Sn4(PO4)3 in #173; r²SCAN; number of 5s electrons per tin atom in filled states: 1.6; occupied Sn 5s band centre relative to the VBM: -3.55 eV; number of 5p electrons per tin atom in filled states: 1.1; occupied Sn 5p band centre relative to the VBM: -3.56 eV; number of 3p electrons per phosphorus atom in filled states: 1.0; occupied P 3p band centre relative to the VBM: -5.87 eV
CuFe3Cr8S16 in #115; r²SCAN; formation energy per atom: -0.94 eV/atom
C12H12N2O4 in #2; r2SCAN+rVV10; mean atoms-in-molecules (AIM) basin volume for C: 9.3 Å^3; mean atoms-in-molecules (AIM) basin volume for H: 4.8 Å^3; mean atoms-in-molecules (AIM) basin volume for O: 17.1 Å^3; mean atoms-in-molecules (AIM) basin volume for N: 13.9 Å^3
CsAu(N3)4 in #15; r2SCAN shifted to the HSE06 gap; computed excess of the optical onset over the energy gap: 0.17 eV; direct absorption edge (α = 10 μm⁻¹): 3.39 eV; 589 nm absorption coefficient due to k-conserving transitions: 0.00 per μm; photovoltaic efficiency limit of a 0.5 μm film from direct optical transitions: 6.5 %
Ba4TeSeI2 in #10; r2SCAN+rVV10; cell volume per atom: 40.5 Å³/atom
InCr3Se3 in #176; r²SCAN; unsigned quadrupole coupling constant (QCC) of Cr: 9.38 MHz; Cr NQR frequency ν_NQR (highest line): 5.16 MHz; Vzz(Se): -5.15 ×10²¹ V/m²; asymmetry parameter of the electric field gradient at Se: 0.24
CaTc2F11 in I4/mcm; r²SCAN; nearest-neighbour bond length d(Tc–F): 1.81 Å; nearest-neighbour bond length d(Ca–F): 2.39 Å
Ba2SrPd4Bi3 in #115; r2SCAN+rVV10; Vzz(Ba): -4.07 ×10²¹ V/m²; asymmetry parameter of the electric field gradient at Ba: 0.88; unsigned quadrupole coupling constant (QCC) of Ba: 23.2 MHz; Ba NQR frequency ν_NQR (highest line): 13.0 MHz; Vzz(Sr): 9.36 ×10²¹ V/m²; asymmetry parameter of the electric field gradient at Sr: 0.00
Hf2ZnSb3 in #115; r²SCAN; mean atoms-in-molecules (AIM) basin volume for Hf: 15.5 Å^3; mean atoms-in-molecules (AIM) basin volume for Zn: 16.7 Å^3; mean atoms-in-molecules (AIM) basin volume for Sb: 28.3 Å^3
UNbB4 in #191; r²SCAN; Vzz(Nb): 1.18 ×10²¹ V/m²; asymmetry parameter of the electric field gradient at Nb: 0.00; unsigned quadrupole coupling constant (QCC) of Nb: 9.11 MHz; Nb NQR frequency ν_NQR (highest line): 1.52 MHz; Vzz(B): 0.14 ×10²¹ V/m²; asymmetry parameter of the electric field gradient at B: 0.00
Li3MnTi2S6 in C2/m; r²SCAN; magnetic moment: 0.00 Bohr magnetons per atom
C8H16Cl2O2Pt in #15; r2SCAN with spin–orbit coupling; valence-band spin-splitting energy: 0.00 meV; linear spin-splitting coefficient for holes: 0.00 eV Å; magnitude of the conduction-band spin splitting: 0.00 meV; spin-splitting strength α in the conduction band: 0.00 eV Å